Calculated properties

We ran DFT-LDA on Mn₂IrCo₂PdGa₂ in P4̄m2 and found that its electronic DOS in a window of about ±0.2 eV centered on the Fermi energy is 0.455 states/eV per atom, its spin polarization ratio near the Fermi energy is 42.02 % and its highest spin moment of any atom is 3.136 Bohr magnetons. When NiAl₄ in I4/m is calculated with DFT (PBEsol), the electronic DOS in a window of about ±0.2 eV centered on the Fermi energy is 0.415 states/eV per atom.